Calculated properties

HfTiSiGe (Pmmm) was studied in LAK, where its N(E) within ~0.4 eV of E$_{F}$ equals 0.479 states/eV per atom.